* zavaritskite (BiOF) [P4/nmm]: r2SCAN+rVV10 net magnetic moment 0.0 μB/atom
* K2ZrAs2 [P-3m1]: BEEF-vdW net magnetic moment 0.0 μB/atom
* BaSrF4 [P4/nmm]: r2SCAN+rVV10 net magnetic moment 0.0 μB/atom
* Hf2Pd [I4/mmm]: DFT (PBE) net magnetic moment 0.0 μB/atom
* LiMgBN2 [P4/nmm]: HSE06+D3 calculated least direct gap 2.87 eV, density 1.81 g/cm³, energy above competing phases 219 meV/atom; vs observed: LiMgBN2 (tetragonal): density = 1.81 g/cm³ (X-ray density)
* Cs3BN2 [I4/mmm]: hybrid DFT (HSE06) calculated least direct gap 2.45 eV
* NaNbN2 [R-3m]: DFT (r2SCAN) calculated band gap 1.3 eV
* beryllium-doped GaSb with a dopant concentration of 10^20.1 cm⁻³, grown at 700 °C and anion share 0.56: VASP (PBEsol with hybrid band edges) log10 of the holes per cm³ 20.10, acceptor level 0.0101 eV, log10 of the solubility per cm³ 19.93, supersaturation 0.0883 eV
* Si: the Si(001) surface with 4 Cl added and 2 Si removed, structure d3fc9b: our DFT code (PBEsol) energy from the start 0.10 eV
* BaNi2Ge2 [I4/mmm]: DFT (PBE) calculated band gap 0.0 eV
* NaLaTiO4 [P4/nmm], element: Na, temperature: 600, vacancies: 2: PET-MAD corrected by r2SCAN, by classical dynamics (remark: an upper limit) log10 of Na's tracer diffusion coefficient (or its upper limit) at 600 K with 2% of its sites empty, in dynamics under a potential corrected by DFT -7.43 cm²/s, log ionic conductivity of Na (or its upper limit) at 600 K with 2% of its sites empty -2.93 log₁₀ of S/cm
* InGaS3 [Cc]: DFT (r2SCAN) formation energy -0.8 eV/atom
* LaRhGe [P21/c], (100) surface: DFT (r2SCAN) work function 2.9 eV
* −2%-strained Pt/Co3/Ru1/Ag1 multilayer: Quantum ESPRESSO (ultrasoft) work function 4.80 eV, cap's work of separation 5.96 J/m²
* SrCu4As2 [R-3m], (0001) surface: DFT (PBE) surface energy 0.8 J/m2
* KLuO2 [R-3m]: DFT (r2SCAN) volume 15 Å³/atom
* CaCeUO6 [P3m1], ion: O, by: vacancy, directions: 1: PBEsol (on a learned potential's structures, which DFT didn't relax again where its forces were small, with any size correction from that potential's own relaxations) migration barrier for O by vacancies 0.71 eV
* AlIn3Sb4 structure under an imposed strain of −1.3%: HSE with spin-orbit coupling, exact exchange interpolated by composition height of the lowest X or L valley 0.295 eV
* Hf2Al5 [Cmcm], interstitial H atom: DFT (r2SCAN) binding energy of one added H atom -0.40 eV, volume that one added H atom takes up 2.4 Å³, change of the cell's net moment with one H atom added 0.00 μB
* Li2PbZnO4 [I-4]: DFT (r2SCAN) density 5.92 g/cm³, energy above competing phases 30 meV/atom, cohesive energy 3.92 eV/atom
* MgSO4·H2O [C2/c]: DD-r2SCANH calculated band gap 10.5 eV
* Y3Zr7Pt6 [P-62m]: DFT (r2SCAN) density 10.32 g/cm³, energy above competing phases 62 meV/atom, cohesive energy 6.33 eV/atom, states at Fermi level 1.08 per eV per atom
* RaPtP [P2_13], (210)-oriented surface: DFT (r2SCAN) work function 2.6 eV
* Li2NiO3 [C2/m]: DFT (r2SCAN) density 4.24 g/cm³, energy above competing phases -81 meV/atom, cohesive energy 4.39 eV/atom